Computed values

Task: estimate the RPBE//r2SCAN+rVV10 result for the etch step (*O)3Si(OH) + HF(g) + HF(g) → (*O)2SiF(OH) + *OH + HF(g) (HF breaking the Si-O back bond, with a second HF as the proton's relay) on a-SiO2 (1.4 free OH nm⁻²) (at the Si that starts bonded to O at 1.62, O at 1.64, O at 1.64 and O at 1.66 Å, whose 1.66 Å bond breaks, 1.45 nm² cell) (remark: r2SCAN+rVV10 missed its lab check on barriers; a higher saddle may lie on the way; one patch of a glass that a learned potential made; one site of one small amorphous model; other bonds change too; the surface is metastable, as it has a lower form).
Answer: reaction barrier measured from the adsorbed initial state 1.36 eV, transition-state energy relative to the separated reactants 0.92 eV and reverse barrier from the adsorbed products 2.83 eV